MgB2O4 (Ama2) by r²SCAN → magnetic moment 0.0 μB per atom
ordered Hf₀.₅Ti₀.₅O₂ (I4₁/a) by r²SCAN → volume 11 Å³ per atom
Pb₂CdF₆ (P6̄2m) by r²SCAN → formation energy -2.5 eV per atom
Mn₃SnC (R3̄m) by PBE → formation energy 0.0 eV per atom
Hf2Zr4BeGa3 (Amm2) by r²SCAN → calculated band gap 0.0 eV
Mn₇O₁₂ (P1̄) by r2SCAN+U → density 4.64 g/cm³
NaNi₂AlO₄ (Cmmm) by r2SCAN+U → density 5.23 g/cm³
Y₅Ni₄ (Immm) by r²SCAN → largest atomic moment 0.12 μB, magnetisation 0.03 T, size of the spin polarisation at Fermi level 1 %, lead of parallel spins over the best other order 11 meV per magnetic atom
Zn₂Mn₃OsO₈ (R3̄m) by r²SCAN → volume 11 Å³ per atom
YAc₂O₄(N₃) (Cmmm) by r2SCANh → volume 17 Å³ per atom
MgH₂F₄ (P2₁/c) by r2SCAN+rVV10 (remark: without LO-TO splitting) → highest zone-center phonon 2720 cm⁻¹
K₃Si₂F₁₁ (C2/m) by HSE06 → calculated band gap 10.0 eV
CaU3O10 (P1) by r²SCAN → magnetic moment 0.0 μB per atom
Ta₂NbB₂ (P4/mbm) by PBE → formation energy -0.7 eV per atom
K2GeTeO6 (R3) by r2SCANh → calculated least direct gap 4.90 eV, density 4.41 g/cm³
Nb₂N₃ (Pnma) by derived from the RPA on formation and cohesion (on PBEsol's orbitals) → formation energy per N atom by the RPA -1.58 eV